First-principles data

Compound  Symmetry  System  Theory  Result
Ra2AcTaO6  Fm-3m  -  hybrid DFT (HSE06)  calculated band gap 5.01 eV
ZnCoCr4S8  F-43m  -  DFT (r2SCAN)  mass per unit volume 3.97 g cm⁻³; atomisation energy per atom 4.13 eV atom⁻¹
K2Al2As2O7  Cm  -  r2SCAN+rVV10  net magnetic moment μ 0.00 μB/atom
sodium orthothioborate  C2/c  -  DFT (PBE)  shear modulus μ 12.5 GPa; tensile modulus 30 GPa
Be2As2O7  Cmmm  -  hybrid DFT (HSE06)  calculated minimum direct band gap 3.50 eV
rubidium hexafluorotantalate  Cmcm  -  DFT (r2SCAN)  calculated minimum direct band gap 7.28 eV
CaMn6P4  P-6m2  -  DFT (PBE)  atomic volume 12.8 Å³ per atom
Ba3OsON4  I4/mcm  (112) facet  PET-MAD (on structures that it relaxed, not DFT)  dissociative adsorption barrier of gas-phase H2O (MLIP, on MLIP-relaxed structures) 0.00 eV
SrCu2O3  Cmmm  -  DFT (r2SCAN)  mass per unit volume 5.51 g cm⁻³; decomposition energy (negative if stable) 4 meV per atom; atomisation energy per atom 4.56 eV atom⁻¹
Ga6Al2S9  P3m1  -  hybrid DFT (HSE06)  calculated minimum direct band gap 2.32 eV
Fr2NaMnO4  P2_1/m  -  r2SCAN+U  mass per unit volume 6.10 g cm⁻³; decomposition energy (negative if stable) -31 meV per atom
Hf2Al3C3N  P63/mmc  -  DFT (PBE)  formation enthalpy -0.61 eV atom⁻¹
K4CuO4  P-1  -  DFT (r2SCAN)  net magnetic moment μ 0.00 μB/atom
LuThTeBr5  Pm  -  rev-vdW-DF2  atomic volume 30.8 Å³ per atom
AgPb3O6  C2/m  -  DFT (r2SCAN)  net magnetic moment μ 0.00 μB/atom
Li3Ga(BO3)2  P-1  -  hybrid DFT (HSE06)  calculated band gap 6.19 eV